Simulation summary

Formula  Space group  Case  Functional  Minimum optical phonon frequency ω_min at the Γ point (imaginary modes negative) [cm-1]
tetragonal molybdenum silicide (Mo₂Si)  I4/mcm  +5.4% shear deformation between [100] and [001]  r2SCAN  138.7
cubic Hf-Fe compound HfFe₅  F4̄3m  -  HSE06  155.9